Calculated properties

TASK on r²SCAN geometries predicts that the F-43m phase of BAs with Zn-for-B substitution at 3.12% of the B positions (doping level 1.1×10²¹ cm⁻³) (periodic neutral impurities, r2SCAN lattice of the undoped host, spin-orbit coupling neglected) (remark: not checked against measurements) has a band velocity at E_F normalised to the undoped value after correction for band folding by the dopant array of 0.95, a spectral weight of the unfolded band at the Fermi surface of 77 %, a Zn-derived fraction of the band at the Fermi level E_F of 6.6 % and a Fermi-surface band character from the original atom on the dopant site, before substitution of 1.3 %.

r2SCAN gives an O atom (bonded to 1 In and 2 Ga; 3.40 Å from the defect) at an O vacancy holding two H (charge 0; as two H on metals; the missing O was bonded to 3 In and 1 Ga; nearest metals In at 1.9 Å, In at 2.1 Å, Ga at 2.4 Å, In at 2.5 Å and In at 3.9 Å) in amorphous In-Ga-O with In:Ga = 1:1 (remark: such values missed their lab check; a learned potential made the glass) a ¹⁷O NMR quadrupolar coupling parameter C_Q of 5.49 MHz and an EFG asymmetry parameter η of 0.18.